thallium mercury palladium fluoride (Tl2HgPdF6) (Fm-3m) by r2SCAN shifted to the HSE06 gap -> α_direct at λ = 589 nm 0.00 per μm, ideal solar cell efficiency η (thickness L = 0.5 μm, direct absorption) 7.6 %
Sc3Rh2Al9 intermetallic (Immm) by r2SCAN -> 3d orbital population per Sc atom (occupied states) 1.9, band center ε_3d − EF of occupied Sc states -1.90 eV, 4d orbital population per Rh atom (occupied states) 8.5, band center ε_4d − EF of occupied Rh states -3.08 eV, 3p orbital population per Al atom (occupied states) 2.3, band center ε_3p − EF of occupied Al states -3.46 eV
Nb2Mn3Al intermetallic (P63/mmc) by r2SCAN (remark: metallic, and in good metals electrons carry most of the heat) -> bulk-to-shear modulus ratio 1.09, longitudinal wave speed cL 5.97 km/s, transverse elastic wave velocity vt 3.84 km/s, average elastic wave velocity vm 4.21 km/s, θD 511 K, κph,min 1.3 W/(m K)
K3OBr (Pm-3m) by r2SCAN+rVV10 -> dE_g/dP 61.8 meV/GPa, computed hydrostatic deformation potential of the gap (dE_g/dlnV) -1.50 eV, computed derivative of the smallest direct gap with respect to ln V -1.50 eV, inverse volume compressibility 24.3 GPa
C17H17N3O2S (P21) by r2SCAN+rVV10 -> formation energy 0.0 eV/atom
La2Ga5Al3 intermetallic (Ibam) by r2SCAN -> EFG tensor eigenvalue Vzz for La 2.38 ×10²¹ V/m², (Vxx − Vyy)/Vzz at the La site 0.16, magnitude of the La quadrupole coupling constant 11.9 MHz, highest-frequency La NQR line 2.53 MHz
magnesium rhodium antimonide (Mg5Rh6Sb) (Immm) by r2SCAN -> DOS at the Fermi level 0.30 per eV per atom
Li2Pb3PaS6 (C2/m) by r2SCAN -> average volume of lithium atoms by Bader partitioning 4.3 Å³, average volume of lead atoms by Bader partitioning 24.2 Å³, average volume of protactinium atoms by Bader partitioning 20.3 Å³, average volume of sulfur atoms by Bader partitioning 31.2 Å³
NiV2O6 (P-1) by r2SCAN+U -> valence-band effective DOS at room temperature 2.2e+20 per cm³, energy separation to the next valence band of the same spin 0.11 eV, ΔE to VB top of opposite spin 0.13 eV
sodium vanadium oxide (NaV6O11) (Cmc21) by r2SCAN+U -> E_VBM − E_VBM(opposite spin) 2.19 eV, energy of the other spin channel's band edge above the conduction band minimum 0.75 eV
lithium thulium scandium selenide (Li3TmSc2Se6) (C2/m) by r2SCAN -> electron DOS effective mass 1.4 m_e, effective density of states for electrons at room temperature 4e+19 per cm³, energy separation to the next conduction band 0.30 eV, mh 0.70 m_e, hole DOS effective mass 1.8 m_e, valence-band effective DOS at room temperature 5.8e+19 per cm³
NdHg2 (P6/mmm) by r2SCAN -> formation energy -0.5 eV/atom
CdAsO2F (P21/m) by r2SCAN -> average volume of cadmium atoms by Bader partitioning 14.8 Å³, average volume of arsenic atoms by Bader partitioning 17.4 Å³, average volume of oxygen atoms by Bader partitioning 12.8 Å³, average volume of fluorine atoms by Bader partitioning 15.5 Å³
silver lead zirconium fluoride (Ag2PbZrF8) (Pmmm) by r2SCAN -> hole effective mass along the b axis 7.6 m_e
Rb2NpI5Cl (I4mm) by r2SCAN+U -> maximum local spin magnetic moment μ_spin within a sphere 2.97 Bohr magnetons
Ni2NbIn intermetallic (Fm-3m) by r2SCAN -> 400–700 nm absorption cross section per volume of a sphere in water in the small-particle limit 8.1 μm²/μm³, 700–1350 nm absorption cross section per volume of a sphere in water in the small-particle limit 5.3 μm²/μm³